Computed values

r2SCAN gives Au substituting for Cu in CaCu2Ga3 (space group P6/mmm) (1 in 12) a density of states within about 0.4 eV of the Fermi level of 0.241 states/eV per atom.
rMS-RPBEl predicts that substitutional Mg on the Ca site (Mg_Ca) in Ca1 Ge3 Rh1 (space group I4mm) (1 out of 5) has a density of states within about 0.4 eV of the Fermi level of 0.370 states/eV per atom.